Calculated properties

crystal, symmetry, system, theory, ionization potential [eV]
RaS₂, C2/c, "(010) face, 7.2 Å film", r²SCAN, 3.56